Computed values

At the optB86b-vdW level, trigonal ThSiI in P-3m1 shows a ΔH_f of -0.97 eV/atom.
According to DFT-r2SCAN, rhombohedral RaNbF6 in R-3m has a ΔH_f of -3.64 eV/atom.
According to DFT-PBEsol, monoclinic Ba2SrMoO6 in P21/c has a ΔH_f of -2.71 eV/atom.
At the DFT-r2SCAN level, rhombohedral RbSiF5 in R32 shows a ΔH_f of -3.36 eV/atom.
At the r²SCAN+U level, triclinic Li9V15O32 in P-1 shows a ΔH_f of -2.48 eV/atom.
At the r²SCAN+U level, monoclinic CuCr2O7 in C2 shows a ΔH_f of -1.42 eV/atom.
According to DFT-r2SCAN, monoclinic Li2SnSe3 in Cc has a ΔH_f of -0.96 eV/atom.
At the DFT-r2SCAN level, Mn2Ni4CuSb in I4/mmm shows a ΔH_f of -0.12 eV/atom.
At the DFT-PBE level, marcasite-type FeSe2 shows a ΔH_f of -0.36 eV/atom. When it is measured, the formation enthalpy is -0.37553 eV/atom (298 K).
At the PBE0 level, monoclinic RbF3 in C2/m shows a ΔH_f of -1.40 eV/atom.
At the r²SCAN+rVV10 level, Ba2AuO2Cl in R-3m shows a ΔH_f of -2.32 eV/atom.
According to DFT-r2SCAN, orthorhombic Gd2WO6 in Ccce has a ΔH_f of -3.22 eV/atom. In experiments on Gd2WO6 (C2/c), the formation enthalpy is -2824 kJ/mol.